DFT results

With r²SCAN+rVV10, we obtain for a Pca2_1 ZrO₂ (100) slab in vacuum (6 cation layers) (c as the polar axis, adsorbate-free 1×2 supercell of area 51 Å² containing 1 Be_Zr and 1 V_O, dopants in the first cation layer from the surface) (remark: not checked against measurements; the k-mesh can miss a band edge) an ionisation energy I for the face near the dopant sites of 7.44 eV, an ionization energy at the surface far from the dopants of 7.36 eV, a dopant-side electron affinity of 3.64 eV, a depth of the conduction band minimum below the vacuum level of the far face of 3.56 eV and a theoretical bandgap (counting any surface states) of 3.80 eV.

With rev-vdW-DF2, we obtain for CH₂CCH₂* → CH₂CCH* + H* on the Mo/Si-terminated (110) surface of tetragonal MoSi₂ (remark: this method missed its lab check) an activation barrier relative to the adsorbed reactant of 0.60 eV and a transition-state energy relative to the gas-phase reactant of -1.84 eV.

With LAK ΔSCF on r²SCAN geometries, we obtain for a Ga atom (neighbours O at 1.82, 1.86 and 2.01 Å; H at 1.52 Å; nearest metal Ga at 2.97 Å; 1.52 Å from the defect) at interstitial H (charge -1; as H on metal; nearest metals Ga at 1.5 Å, Ga at 2.2 Å, Ga at 2.6 Å, Ga at 3.2 Å and Ga at 3.3 Å) in amorphous In-Ga oxide (In:Ga = 1:5) (remark: not checked against measurements; a learned potential made the glass; usually not the lowest form at this charge; without the cell's charged background, about 0.2 eV higher per unit of positive charge) a ΔBE(Ga 2p) relative to the Ga mean in the defect-free film of -0.55 eV.

Calculations on heavily manganese-doped 3C-SiC (F-43m, doping concentration 1.5×10²¹ cm⁻³, 3.12% C-site substitution) (periodic charge-neutral dopants, lattice of the undoped crystal from r2SCAN, site point group m, no spin-orbit coupling) with DFT (r2SCAN) (remark: not checked against measurements; another form is close in energy, and other methods may prefer it; the valence band edge is ill-defined) yield a mean energy of the majority-spin Mn d level in the conduction band above the valence band edge of 3.44 eV, a low-energy edge of the majority-spin manganese d level in the conduction band, referenced to the valence band top of 2.73 eV, a top of the Mn d level for majority spin inside the conduction band, VBM-referenced of 4.07 eV, an occupancy of the majority-spin Mn d-like state in the CB of 0.0 % and a share on Mn of the majority-spin Mn d level in the conduction band of 33 %.

Calculations on a Nb-for-Mg substitution (NbMg) in ordered Mg₀.₅Zn₀.₅O (space group Pmc2₁) (chemically ordered alloy) with hybrid DFT (HSE06) (remark: a less sure level; less sure for a partly filled d or f shell; the host's gap may be too narrow) yield a trap level Et − Ev (3+/2+) of 2.48 eV and a trap depth Ec − Et (3+/2+) of 1.38 eV.

Calculations on diamond (space group Fd-3m) doped with 3.12 at.% substitutional gallium on carbon sites (5.5×10²¹ atoms/cm³) (neutral dopants on a regular lattice, r2SCAN cell of the dopant-free crystal, SOC off) with LAK on r²SCAN geometries (remark: not checked against measurements; its carriers are neither clearly free nor bound) yield a CBM shift upon doping, with host-core alignment of 0.228 eV, a Bloch character retained by the conduction band edge of 86 % and a percentage contribution of gallium to the conduction band minimum (CBM) of 5.5 %.

Calculations on a substitutional bismuth impurity at the aluminum site in Al7BN8 (space group Cm) (alloy with ordered site occupancy, 4b crystallographic site with 4 adjacent nitrogen atoms, 1.88 Å away on average) with r²SCAN with HSE06 band edges (remark: spin-orbit coupling matters here, and is left out; the carriers may be the host's own; a charge may not be stable; the host's gap may be too narrow) yield a trap level Et − Ev (-/2-) of 4.73 eV and a trap depth Ec − Et (-/2-) of 0.35 eV.

Calculations on a Ge-for-Sb substitution (GeSb) in stibnite Sb₂S₃ (Wyckoff position 4c, coordinated by 5 S at an average distance of 2.70 Å, most favourable growth conditions, Δμ_Ge = -0.14 eV and Δμ_Sb = 0 eV relative to the elemental phases) with r²SCAN+rVV10 with HSE06 band edges (remark: not checked against measurements) yield a formation energy E_f of the defect with charge +1 for a Fermi level at the top of the valence band of 0.04 eV, a formation energy E_f of the defect with charge 0 for a Fermi level at the top of the valence band of 0.92 eV, a formation energy E_f of the defect with charge -1 for a Fermi level at the top of the valence band of 1.39 eV and a defect formation energy at mid-gap of 0.47 eV.